Simulation summary

clean Al(111), surface Al atom (bonded to 6 Al, and to C of the adsorbate; 0.6 Å above the adsorbate-free surface's top heavy atom) beside reacted GaEt3 (split into C4H10Ga (on Al) and C2H5 (on Al)), coverage = 0.91/nm2 / RPBE ΔSCF on r2SCAN+rVV10 geometries (remark: its lab check passed, but had no case like this; other products may be lower) / core-level Al 2p3/2 binding energy (from the Fermi level, calibrated to one measured line) 72.52 eV / core-level Al 2p3/2 binding-energy shift (relative to the substrate's own line) -0.12 eV
clean a-Al2O3 slab, surface Al atom (bonded to 4 O; 2.4 Å below the adsorbate-free surface's top heavy atom) beside intact adsorbed BCl3, coverage = 0.90/nm2 / HSE06 ΔSCF on r2SCAN+rVV10 geometries (remark: its lab check passed, but had no case like this; one small patch, and a learned potential made the glass; its calibration, in a metal, may not carry over; at best metastable, as a reacted form is lower; a bond of the surface opens) / core-level Al 2p3/2 binding energy (from the vacuum level of the adsorbate-free surface, calibrated to one measured line) 80.19 eV
AlN(0001), with three F for every four top Al atoms, surface Al atom (bonded to 3 N, and to C of the adsorbate; 1.7 Å below the adsorbate-free surface's top heavy atom; one of 2 alike) beside intact adsorbed AlMe3, coverage 1.00 per nm² / r2SCAN ΔSCF on r2SCAN+rVV10 geometries (remark: its lab check passed, but had no case like this; the slab has an unscreened polarization field; the slab's own field lowers the top's lines by roughly 0.55 eV against the substrate's; its calibration, in a metal, may not carry over; a bond of the surface opens) / core-level Al 2p3/2 binding energy (from the vacuum level of the adsorbate-free surface, calibrated to one measured line) 79.90 eV
Si0.5Ge0.5(100)-(2×1) with the dangling bond of every dimer atom saturated by one H, Al atom (in C6H18AlN3; bonded to 3 N, and to Ge of the surface) of reacted Al(NMe2)3 (inserted into a surface Ge-Si bond), coverage = 0.82/nm2 / PBEsol ΔSCF on r2SCAN+rVV10 geometries (remark: its lab check passed, but had no case like this; one random arrangement of the alloy; its calibration, in a metal, may not carry over; other products may be lower) / core-level Al 2p3/2 binding energy (from the vacuum level of the adsorbate-free surface, calibrated to one measured line) 77.55 eV
α-quartz SiO2(0001) surface at a geminal hydroxyl coverage of 9.7 nm⁻², Al atom (in C2H6Al; bonded to 2 C, and to 2 O of the surface) of the adsorbed product of the step O-H* + AlMe3 → O-AlMe2* + CH4, coverage = 0.70/nm2 / PBEsol ΔSCF on r2SCAN+rVV10 geometries (remark: its lab check passed, but had no case like this; its calibration, in a metal, may not carry over; the product may have lower forms) / core-level Al 2p3/2 binding energy (from the vacuum level of the adsorbate-free surface, calibrated to one measured line) 78.61 eV